Computed values

tetragonal Y₃PdCd₂ in P4/mmm, no. 123 by HSE -> heat of formation -0.62 eV atom⁻¹
cubic Cu₃Sn in Pm3̄m, no. 221 by vdW-DF3-opt1 -> N(E) within ~0.2 eV of EF 0.289 states/eV per atom, ⟨vF⟩ 10.82 10⁵ m/s